compound, symmetry, system, method, result
tetragonal Pd2BaSb2, #139, "under uniaxial strain of +3.6% in the [100] direction, other dimensions fixed", PBEsol+DMFT, largest paramagnetic-state d-shell local moment at long times 0.016 Bohr magnetons; largest instantaneous d-electron local moment 0.652 Bohr magnetons; effective mass enhancement 1.015
Al3BAs4, Cm, on the lattice of Ga3BAs4, DFT-r2SCAN, Voigt–Reuss–Hill shear modulus 53.97 GPa; E_VRH 134.3 GPa; polycrystalline P-wave velocity 6.313 km/s; transverse sound velocity vt of the polycrystalline aggregate 3.672 km/s; Debye temperature ΘD from the average sound velocity 444.6 K